Compound & Space group & System & Theory & Work function [eV] \\
\hline
NbAu₂ & P6/mmm & (101̄0) slab, film thickness 4.0 Å & HSEsol+SOC & 5.5 \\